Simulation summary

orthorhombic rhodium sulfide Rh2S3 (Pbcn) | r²SCAN with spin–orbit coupling (remark: The undoped crystal's own electrons and holes change the coefficient by 10 μV/K or more up to 10¹⁹ per cm³ at 600 K and up to 10²⁰ at 900 K, and the second set's often at heavier doping and lower temperature too. Those values hang on the gap, and on giving electrons and holes the same relaxation time. r2SCAN usually makes a gap too narrow) | thermopower S (undoped, c direction, 900 K) 23 uV/K
tetragonal ordered SrTe0.8S0.2 (I4/mmm) | HSE06 with spin–orbit coupling | Seebeck coefficient at zero doping and T = 900 K -436 uV/K
hexagonal ordered W0.25Mo0.75Se2 (P-6m2) | r²SCAN with spin–orbit coupling (remark: The undoped crystal's own electrons and holes change the coefficient by 10 μV/K or more up to 10¹⁸ per cm³ at 900 K, and the second set's often at heavier doping and lower temperature too. Those values hang on the gap, and on giving electrons and holes the same relaxation time. r2SCAN usually makes a gap too narrow) | thermopower S (undoped, c direction, 600 K) -768 uV/K
γ-InSe | r²SCAN with spin–orbit coupling (remark: The undoped crystal's own electrons and holes change the coefficient by 10 μV/K or more up to 10¹⁸ per cm³ at 900 K, and the second set's often at heavier doping and lower temperature too. Those values hang on the gap, and on giving electrons and holes the same relaxation time. r2SCAN usually makes a gap too narrow. HSE06 gives these bands a gap of 1.13 eV) | thermopower S (undoped, c direction, 900 K) -9 uV/K
orthorhombic yttrium silver selenide YAgSe2 (P2_12_12_1) | HSE06 with spin–orbit coupling | thermoelectric power of the undoped crystal parallel to the a axis at 900 K -517 uV/K | Seebeck coefficient along b at zero doping and T = 900 K 632 uV/K | thermopower S (undoped, c direction, 900 K) 811 uV/K
Sr5Bi2Te2S6 (P-3m1) | r²SCAN with spin–orbit coupling (remark: The undoped crystal's own electrons and holes change the coefficient by 10 μV/K or more up to 10¹⁸ per cm³ at 600 K and up to 10¹⁹ at 900 K, and the second set's often at heavier doping and lower temperature too. Those values, of which some even have their sign reversed, hang on the gap, and on giving electrons and holes the same relaxation time. r2SCAN usually makes a gap too narrow. HSE06 gives these bands a gap of 0.61 eV) | thermopower S (undoped, c direction, 300 K) 181 uV/K
hexagonal aluminum telluride AlTe (P6_3/mmc) | HSE06 with spin–orbit coupling | thermopower S (undoped, c direction, 900 K) 458 uV/K
Sr2AlSiP (P21/m) | r²SCAN with spin–orbit coupling (remark: The undoped crystal's own electrons and holes change the coefficient by 10 μV/K or more up to 10¹⁸ per cm³ at 600 K and up to 10¹⁹ at 900 K, and the second set's often at heavier doping and lower temperature too. Those values hang on the gap, and on giving electrons and holes the same relaxation time. r2SCAN usually makes a gap too narrow. HSE06 gives these bands a gap of 0.73 eV) | intrinsic Seebeck coefficient along the least conductive principal axis at 300 K -18 uV/K
BaCa2Sb2 (P-3m1) | r²SCAN with spin–orbit coupling (remark: The undoped crystal's own electrons and holes change the coefficient by 10 μV/K or more up to 10¹⁸ per cm³ at 900 K, and the second set's often at heavier doping and lower temperature too. Those values hang on the gap, and on giving electrons and holes the same relaxation time. r2SCAN usually makes a gap too narrow. HSE06 gives these bands a gap of 1.62 eV) | Seebeck coefficient at zero doping and T = 600 K -679 uV/K
Zr3AlC2 MAX phase | r²SCAN with spin–orbit coupling (remark: The undoped crystal's own electrons and holes change the coefficient by 10 μV/K or more up to 10²¹ per cm³ at 300 K, up to 10²¹ at 600 K and up to 10²¹ at 900 K, and the second set's often at heavier doping and lower temperature too. Those values hang on the overlap, and on giving electrons and holes the same relaxation time. r2SCAN can close a real gap. HSE06 gives these bands no gap) | thermopower S (undoped, c direction, 300 K) -3 uV/K | thermopower S (undoped, c direction, 600 K) -6 uV/K | thermopower S (undoped, c direction, 900 K) -12 uV/K
tetragonal Bi2Cu2O2TeS (P4mm) | r²SCAN with spin–orbit coupling (remark: The undoped crystal's own electrons and holes change the coefficient by 10 μV/K or more up to 10²⁰ per cm³ at 300 K, up to 10²⁰ at 600 K and up to 10²¹ at 900 K, and the second set's often at heavier doping and lower temperature too. Those values hang on the gap, and on giving electrons and holes the same relaxation time. r2SCAN usually makes a gap too narrow. HSE06 gives these bands a gap of 0.27 eV) | Seebeck coefficient at zero doping and T = 900 K 5 uV/K
hexagonal SrInAsO (P6_3mc) | r²SCAN with spin–orbit coupling | thermoelectric power of the undoped crystal parallel to the a axis at 600 K -490 uV/K | thermopower S (undoped, c direction, 600 K) -1062 uV/K
rhombohedral BiSb3Te6 (R3m) | r²SCAN with spin–orbit coupling (remark: The undoped crystal's own electrons and holes change the coefficient by 10 μV/K or more up to 10¹⁹ per cm³ at 300 K, up to 10¹⁹ at 600 K and up to 10²⁰ at 900 K, and the second set's often at heavier doping and lower temperature too. Those values hang on the gap, and on giving electrons and holes the same relaxation time. r2SCAN usually makes a gap too narrow. HSE06 gives these bands a gap of 0.13 eV) | thermoelectric power of the undoped crystal parallel to the a axis at 900 K 25 uV/K | thermopower S (undoped, c direction, 300 K) 290 uV/K | thermopower S (undoped, c direction, 600 K) 241 uV/K | thermopower S (undoped, c direction, 900 K) 195 uV/K
half-Heusler TiIrSb (F-43m) | HSE06 with spin–orbit coupling | Seebeck coefficient at zero doping and T = 900 K 81 uV/K
monoclinic lithium phosphide LiP (P2_1/c) | HSE06 with spin–orbit coupling | Seebeck coefficient at zero doping and T = 900 K 130 uV/K
monoclinic SrHg2Sn2 intermetallic (C2/m) | r²SCAN with spin–orbit coupling (remark: The undoped crystal's own electrons and holes change the coefficient by 10 μV/K or more up to 10²¹ per cm³ at 300 K, up to 10²¹ at 600 K and up to 10²¹ at 900 K, and the second set's often at heavier doping and lower temperature too. Those values, of which some even have their sign reversed, hang on the overlap, and on giving electrons and holes the same relaxation time. r2SCAN can close a real gap) | undoped Seebeck coefficient along the best-conducting direction at 300 K 0 uV/K | undoped Seebeck coefficient along the best-conducting direction at 600 K 0 uV/K | undoped Seebeck coefficient along the best-conducting direction at 900 K 1 uV/K